Within r2SCAN, quasi-harmonic to first order, Mg2N2Zn (space group #139) is found to have a thermal expansion along c at 300 K by r2SCAN of 4.1 10⁻⁶/K.

Within r2SCAN+rVV10, quasi-harmonic to first order, B3 aluminium antimonide is found to have a thermal expansion along c at 300 K by r2SCAN of 4.3 10⁻⁶/K. As measured, AlSb (F-43m) has a linear thermal expansion coefficient of 4.2 10⁻⁶/K (sphalerite, 300 K).

Within r2SCAN, quasi-harmonic to first order, argutite (germanium(IV) oxide) is found to have a thermal expansion along c at 300 K by r2SCAN of 2.2 10⁻⁶/K. Experimentally, it has a linear thermal expansion coefficient of 1.7 10⁻⁶/K (rutile, along c, 298 K).

ordered Sn0.75Si0.25O2 (space group #71) was studied in r2SCAN, quasi-harmonic to first order, where its thermal expansion along c at 300 K by r2SCAN equals 5.7 10⁻⁶/K.

Within r2SCAN, quasi-harmonic to first order, chalcopyrite magnesium silicon arsenide (space group #122) is found to have a thermal expansion along c at 300 K by r2SCAN of -2.8 10⁻⁶/K.